DFT results

r2SCAN meta-GGA gives tetragonal SrRh (001) (I41/amd) a surface energy of 0.47 J m⁻².
r2SCAN meta-GGA predicts that trigonal Mn2Fe7Si3 (10-14) (P3m1) has a surface energy of 2.11 J m⁻².
r2SCAN meta-GGA gives rhombohedral Pb2HfSnO6 (01-12) (R3) a surface energy of 1.05 J m⁻².
r2SCAN meta-GGA predicts that rhombohedral ZnTi2O4 (01-12) (R3m) has a surface energy of 1.05 J m⁻².
r2SCAN meta-GGA gives monoclinic Sr16PdSn7O32 (001) (P2/m) a surface energy of 0.82 J m⁻².
r2SCAN meta-GGA predicts that the (111) surface of KBa2O(AsO4) (I4/mcm) has a surface energy of 0.63 J m⁻².
r2SCAN+rVV10 gives monoclinic ordered NaMg2In0.8Ga0.2Te4 (20-1) (P21) a surface energy of 0.38 J m⁻².
r2SCAN meta-GGA predicts that the (11-22) surface of BaNi2P4 (P6222) (no spin) has a surface energy of 0.67 J m⁻².
r2SCAN+rVV10 predicts that rhombohedral BiAlO3 (11-20) (R3c) (remark: perhaps lowered by a distortion) has a surface energy of 1.27 J m⁻².
r2SCAN meta-GGA predicts that the (111) surface of HfNi4Si2 (P42/mnm) (no spin) has a surface energy of 2.35 J m⁻².
r2SCAN meta-GGA predicts that monoclinic ZnAl31As31Po (111) (Cm) (remark: may be polar) has a surface energy of 0.83 J m⁻².
r2SCAN meta-GGA predicts that tetragonal Fe3Pt5Si (115) (P4/mmm) has a surface energy of 1.77 J m⁻².